DFT results

According to HSE12s, the W-Ru-Co compound WRuCo2 (space group I-4m2) (remark: doubtful) has a lowest zone-center optical phonon frequency (negative if imaginary) of 141.9 1/cm.

At the DFT (LDA) level, Bi2STeCl2 (space group P3m1) shows a lowest zone-center optical phonon frequency (negative if imaginary) of 25.03 1/cm.

According to MACE-MPA-0 (machine-learned potential), the Mg-Sc-Ni compound MgScNi4 (space group F-43m) has a lowest zone-center optical phonon frequency (negative if imaginary) of 114.2 1/cm.

At the DFT (PBEsol) level, ordered Fe3Sn0.5Ge0.5 (space group P4/mmm) shows a lowest zone-center optical phonon frequency (negative if imaginary) of 115.2 1/cm.

At the MEAM (force field) level, Mn3Co (space group Pmmm) shows a lowest zone-center optical phonon frequency (negative if imaginary) of 111.3 1/cm.

According to DFT (PBEsol), AcCuTeO6 (space group P312) (+1.2% shear strain between [11-20] and [0001]) has a lowest zone-center optical phonon frequency (negative if imaginary) of 95.82 1/cm.

At the r2SCAN+D3(BJ) level, layered hexagonal MgMoN2 (+4.5% biaxial strain in the (10-10) plane, other dimensions held) shows a lowest zone-center optical phonon frequency (negative if imaginary) of 97.96 1/cm, a one-third of the trace of the high-frequency dielectric tensor of 11.55 and a static refractive index n(0) averaged over directions of 3.399.

At the hybrid DFT (HSE06) level, CuAsS (space group P-3m1) (-2.4% biaxial strain in the (10-10) plane) shows a lowest zone-center optical phonon frequency (negative if imaginary) of 50.14 1/cm.

Experiment gives unstrained AgAlS2 (chalcopyrite, I-42d) a refractive index of 2.3. According to DFT (PBEsol), AgAlS2 (silver thioaluminate) (space group P3m1) (+3% biaxial strain in the (0001) plane, other dimensions held) has a lowest zone-center optical phonon frequency (negative if imaginary) of 36.60 1/cm, a one-third of the trace of the high-frequency dielectric tensor of 7.921, a static refractive index n(0) averaged over directions of 2.814 and a birefringence (n_e − n_o) of 0.140.

According to r2SCAN+D3(BJ), 1T-tantalum(IV) selenide (space group P-3m1) (+2% uniaxial strain along [1-100]) has a lowest zone-center optical phonon frequency (negative if imaginary) of 151.6 1/cm.

At the hybrid DFT (HSE06) level, Hf4TaNbC6 (space group C2/m) shows a lowest zone-center optical phonon frequency (negative if imaginary) of 108.1 1/cm.

According to PET-OMAD-S (machine-learned potential), barium aluminum molybdenum oxide (Ba3Al2MoO9) (space group P-3m1) (at 6 GPa) has a lowest zone-center optical phonon frequency (negative if imaginary) of 120.8 1/cm.